Q: What does PBEsol ΔSCF on r2SCAN+rVV10 geometries give for a C atom (bonded to O and 2 C; one of 2 alike) of intact adsorbed acetylacetone (enol) on SiO2 (amorphous, dried, strained and exposed Si, free OH: 1.4/nm²) (surface coverage 0.69 nm⁻²) (remark: not checked against measurements; one small patch, and a learned potential made the glass; the surface is metastable, as it has a lower form; at best metastable, as a reacted form is lower; less sure, as electrons probably drifted into a level that the hole pulls down)?
A: The EB(C 1s) − EB(C 1s of Hacac gas, site bonded to O and 2 C with heavy atoms at 1.25, 1.43 and 1.50 Å) is 0.88 eV.